DFT results

r2SCAN+U gives Sr3LaBiCu2HgO10 (#1) a Hg-site Vzz of -69.0 ×10²¹ V/m², a quadrupole asymmetry parameter for mercury of 0.06, a modulus of the mercury nuclear quadrupole coupling e²Qq/h of 646 MHz and a frequency of the uppermost Hg NQR line of 323 MHz.

r2SCAN meta-GGA predicts that Y2HfPt2 (#127) has a Hf-site Vzz of 25.2 ×10²¹ V/m², a modulus of the hafnium nuclear quadrupole coupling e²Qq/h of 2057 MHz and a frequency of the uppermost Hf NQR line of 441 MHz.

r2SCAN meta-GGA gives CrGeOS (P1) a S-site Vzz of -6.13 ×10²¹ V/m², a quadrupole asymmetry parameter for sulfur of 0.85, a modulus of the sulfur nuclear quadrupole coupling e²Qq/h of 10.3 MHz and a frequency of the uppermost S NQR line of 5.73 MHz.

r2SCAN meta-GGA gives Nb2RhIr (#123) an Ir-site Vzz of 6.08 ×10²¹ V/m², a quadrupole asymmetry parameter for iridium of 0.00, a modulus of the iridium nuclear quadrupole coupling e²Qq/h of 120 MHz and a frequency of the uppermost Ir NQR line of 60.0 MHz.

r2SCAN meta-GGA gives PuPt3 (#221) a Pt-site Vzz of -14.9 ×10²¹ V/m² and a quadrupole asymmetry parameter for platinum of 0.00.

r2SCAN meta-GGA gives La3PtIn (C2/m) a Pt-site Vzz of -30.9 ×10²¹ V/m² and a quadrupole asymmetry parameter for platinum of 0.70.

r2SCAN meta-GGA gives MnAu3Zn5 (P63/mcm) an Au-site Vzz of -13.3 ×10²¹ V/m² and a quadrupole asymmetry parameter for gold of 0.81.

r2SCAN meta-GGA predicts that RhIrSe6 (#2) has an Ir-site Vzz of 7.67 ×10²¹ V/m², a quadrupole asymmetry parameter for iridium of 0.73, a modulus of the iridium nuclear quadrupole coupling e²Qq/h of 151 MHz and a frequency of the uppermost Ir NQR line of 82.0 MHz.

r2SCAN meta-GGA predicts that Ba5RhAu2 (#15) has an Au-site Vzz of -9.53 ×10²¹ V/m², a quadrupole asymmetry parameter for gold of 0.85, a modulus of the gold nuclear quadrupole coupling e²Qq/h of 126 MHz and a frequency of the uppermost Au NQR line of 70.2 MHz.

r2SCAN meta-GGA gives LaPdAuSn2 (P21/m) an Au-site Vzz of -3.88 ×10²¹ V/m², a quadrupole asymmetry parameter for gold of 0.04, a modulus of the gold nuclear quadrupole coupling e²Qq/h of 51.3 MHz and a frequency of the uppermost Au NQR line of 25.6 MHz.

r2SCAN meta-GGA predicts that beta-IrSn4 has an Ir-site Vzz of 7.48 ×10²¹ V/m², a quadrupole asymmetry parameter for iridium of 0.56, a modulus of the iridium nuclear quadrupole coupling e²Qq/h of 148 MHz and a frequency of the uppermost Ir NQR line of 77.6 MHz.

r2SCAN meta-GGA predicts that Au6Zn8In (#148) has an Au-site Vzz of -9.71 ×10²¹ V/m², a quadrupole asymmetry parameter for gold of 0.64, a modulus of the gold nuclear quadrupole coupling e²Qq/h of 128 MHz and a frequency of the uppermost Au NQR line of 68.4 MHz.

r2SCAN+rVV10 gives Au2Se (#224) an Au-site Vzz of -47.5 ×10²¹ V/m², a quadrupole asymmetry parameter for gold of 0.00, a modulus of the gold nuclear quadrupole coupling e²Qq/h of 628 MHz and a frequency of the uppermost Au NQR line of 314 MHz.

r2SCAN+rVV10 gives Y6ZnTe2 (Pnma) a Zn-site Vzz of 2.56 ×10²¹ V/m², a quadrupole asymmetry parameter for zinc of 0.80, a modulus of the zinc nuclear quadrupole coupling e²Qq/h of 7.54 MHz and a frequency of the uppermost Zn NQR line of 2.06 MHz.

r2SCAN meta-GGA gives PtSi2 (#64) a Pt-site Vzz of 4.16 ×10²¹ V/m² and a quadrupole asymmetry parameter for platinum of 0.46.

r2SCAN meta-GGA gives Sr2Ca6Au (#225) a Ca-site Vzz of -2.31 ×10²¹ V/m², a modulus of the calcium nuclear quadrupole coupling e²Qq/h of 2.28 MHz and a frequency of the uppermost Ca NQR line of 0.489 MHz.

r2SCAN meta-GGA gives CaHg2TeO6 (#148) a Hg-site Vzz of 42.3 ×10²¹ V/m² and a quadrupole asymmetry parameter for mercury of 0.00.

r2SCAN meta-GGA predicts that LuAu3Al7 (#167) has an Au-site Vzz of -6.01 ×10²¹ V/m² and a quadrupole asymmetry parameter for gold of 0.78.

r2SCAN meta-GGA predicts that Pd4PtAg5 (#2) has a Pt-site Vzz of -2.26 ×10²¹ V/m² and a quadrupole asymmetry parameter for platinum of 0.93.

r2SCAN meta-GGA predicts that Sc4Pd2PtAu (R-3m) has a Pt-site Vzz of 1.46 ×10²¹ V/m² and a quadrupole asymmetry parameter for platinum of 0.00.

r2SCAN meta-GGA gives TaNiIrZn (#119) an Ir-site Vzz of -12.0 ×10²¹ V/m², a quadrupole asymmetry parameter for iridium of 0.00, a modulus of the iridium nuclear quadrupole coupling e²Qq/h of 236 MHz and a frequency of the uppermost Ir NQR line of 118 MHz.

r2SCAN meta-GGA gives Pd4Pt2In (#12) a Pt-site Vzz of 3.43 ×10²¹ V/m² and a quadrupole asymmetry parameter for platinum of 0.94.

r2SCAN meta-GGA predicts that Ti2Ni2IrPdAl2 (#115) has an Ir-site Vzz of -0.90 ×10²¹ V/m² and a quadrupole asymmetry parameter for iridium of 0.32.

r2SCAN meta-GGA predicts that CaIr4In2Sn4 (I-42m) has an Ir-site Vzz of 11.5 ×10²¹ V/m² and a quadrupole asymmetry parameter for iridium of 0.74.